DFT results

| Compound | System | Theory | Remark | Relative energy of the upright or heaped isomer with respect to the flat-lying isomer [eV] |
|---|---|---|---|---|
| 6-atom Zn cluster on the clean buckled-dimer Si(100)-p(2×2) surface | unreacted with the surface | r2SCAN+rVV10 | this method missed its lab check | 1.17 |
| Fe_3 on monolayer h-BN | unreacted with the surface | r2SCAN+rVV10 | this method missed its lab check | 0.16 |
| rhenium cluster (n = 2) on a bare GaN(10-10) substrate | unreacted with the surface | rev-vdW-DF2 | the same calculation in r2SCAN+rVV10 missed its lab check; rests on an intact structure that is metastable against reacting with the surface | 1.35 |
| a 5-atom Au cluster on monolayer 1T-PtSe2 | unreacted with the surface | DFT-PBEsol | the same calculation in r2SCAN+rVV10 missed its lab check; the flat form isn't level | 0.03 |
| 3-atom In cluster on the clean buckled-dimer Ge(100)-p(2×2) surface | unreacted with the surface | r2SCAN+rVV10 | this method missed its lab check; may include a change of the surface itself | 1.44 |
| indium cluster (n = 6) on a bare GaAs(110) substrate | unreacted with the surface | DFT-PBEsol | the same calculation in r2SCAN+rVV10 missed its lab check; the flat form isn't level | 0.56 |
| 3-atom tantalum cluster supported on β-Si3N4(10-10) bearing 4.5 NH2 and 4.5 NH per square nanometre | unreacted with the surface | DFT-PBEsol | the same calculation in r2SCAN+rVV10 missed its lab check; may include a change of the surface itself; rests on an intact structure that is metastable against reacting with the surface; the flat form isn't level | 1.13 |
| 4-atom rhodium cluster on the α-cristobalite SiO2(101) surface functionalized with 4.9 NH2 groups per nm² | unreacted with the surface | HSE06+D3(BJ)//r2SCAN+rVV10 | the same calculation in r2SCAN+rVV10 missed its lab check; may include a change of the surface itself; rests on an intact structure that is metastable against reacting with the surface; the program warned about an electronic state; the surface is metastable, as it has a lower form; the flat form isn't level | -0.57 |
| Sn_6 cluster on 1L-MoTe2 | unreacted with the surface | HSE06+D3(BJ)//r2SCAN+rVV10 | the same calculation in r2SCAN+rVV10 missed its lab check; the program warned about an electronic state; the flat form isn't level | -0.71 |
| tungsten cluster (n = 4) on a bare RuAl(110) substrate | unreacted with the surface | r2SCAN+rVV10 | this method missed its lab check; the slab's magnetism may be an artefact | 1.20 |
| a 5-atom In cluster on monolayer 1T-SnS2 | unreacted with the surface | rev-vdW-DF2 | the same calculation in r2SCAN+rVV10 missed its lab check | 0.28 |
| Pd_3 on O-terminated TiN(111), O filling every site of the next N layer | unreacted with the surface | r2SCAN+rVV10 | this method missed its lab check; an idealized termination | 0.35 |